One impact of a neutral 50 eV Ar atom on Cl-terminated Si(100)-(2×1) (one Cl per dimer atom) (incident along the normal, on a line that passes 0.51 Å from Cl 1.9 Å above the top and 0.27 Å from Si at the top, slab at 0 K, depths below the host's highest atom, negative above it) was studied in r2SCAN molecular dynamics (remark: one trajectory, not a mean), where its instantaneous separation r between the projectile and its nearest neighbour at 37.6 fs equals 2.45 Å, its instantaneous separation r between the projectile and its nearest neighbour at 62.5 fs equals 2.51 Å, its instantaneous separation r between the projectile and its nearest neighbour at 142.2 fs equals 3.07 Å, its instantaneous separation r between the projectile and its nearest neighbour at 208.2 fs equals 3.54 Å and its instantaneous separation r between the projectile and its nearest neighbour at 250.2 fs equals 3.93 Å.